| compound | space group | system | functional | result |
|---|---|---|---|---|
| KNbV2O8 | C2/m | - | r2SCAN+rVV10 | density 3.16 g/cm³; energy above competing phases 11 meV/atom; cohesive energy 6.03 eV/atom |
| Li-La-Mg-Au compound LiLaMgAu | F4̄3m | - | r²SCAN | magnetic moment 0.21 μB/atom |
| silver vanadium chloride (AgVCl₆) | P4₂/m | - | r2SCAN+rVV10 | formation energy -1.11 eV/atom |
| KBi2O3I | P6mm | - | r2SCAN+rVV10 | formation energy -1.31 eV/atom |
| RhTl | P63/mmc | - | r²SCAN | density 12.18 g/cm³; cohesive energy 3.58 eV/atom; states at Fermi level 0.63 per eV per atom |
| Li-Sc-Cu-Al compound Li₂ScCu₂Al | P3m1 | ISPIN = 1 | PBE | density 3.74 g/cm³; cohesive energy 3.22 eV/atom; states at Fermi level 0.48 per eV per atom |
| Mn4Zn3Ga | P4/mmm | - | r²SCAN | largest atomic moment 3.65 μB; magnetisation 0.00 T; size of the spin polarisation at Fermi level 0.0 %; lead of parallel spins over the best other order -38 meV per magnetic atom |
| cesium lithium zinc selenide (CsLi₃Zn₂Se₄) | Imm2 | - | r²SCAN | volume 23.4 Å³/atom |
| Cs2NiP2 | Cmcm | - | r²SCAN | bulk modulus 21 GPa |
| lithium lanthanum gold oxide (LiLaAu₄O₈) | I4̄ | - | r²SCAN | density 9.49 g/cm³; energy above competing phases -25 meV/atom; cohesive energy 4.11 eV/atom |
| LaYSi2Te6 | R3 | - | HSE06 | calculated least direct gap 1.67 eV |
| LaLuO3 | R3c | - | r²SCAN | density 8.01 g/cm³; energy above competing phases 22 meV/atom; cohesive energy 7.12 eV/atom |
| Ba3MgTaNbO9 | P3m1 | - | r²SCAN | calculated least direct gap 3.72 eV |
| nickel boride (Ni₇B₃) | P6₃mc | - | PBE | magnetic moment 0.00 μB/atom |
| titanium tantalum antimonide (TiTaSb) | I4/mmm | - | PBE | shear modulus 36 GPa; Young's modulus 99 GPa |
| Ba-Hg-Sn compound BaHgSn | P6₃/mmc | - | r²SCAN | shear modulus 25 GPa; Young's modulus 61 GPa |
| strontium beryllium fluoride (SrBe₂F₆) | I4/mcm | - | HSE06 | volume 12.4 Å³/atom |
| Ba-Pt compound BaPt₅ | P6/mmm | - | r²SCAN | volume 19.4 Å³/atom |
| AlHfO2N | C2/m | - | r²SCAN | density 7.12 g/cm³; cohesive energy 6.96 eV/atom |
| UGe2 | P21/m | - | r²SCAN | volume 21.7 Å³/atom |
| Tl₂SiTeO₆ | P3̄1c | - | r2SCAN+rVV10 | volume 15.9 Å³/atom |
| Zr-Au-Ga compound ZrAuGa | P6̄m2 | - | PBE | density 10.53 g/cm³; energy above competing phases -28 meV/atom; cohesive energy 4.57 eV/atom; states at Fermi level 0.36 per eV per atom |
| europium fluoride (EuF₂) | P4/nmm | - | HSE06 | band gap by HSE06 2.70 eV |
| Rb-Ag-Au compound Rb₃Ag₂Au₅ | Cmmm | - | r²SCAN | magnetic moment 0.00 μB/atom |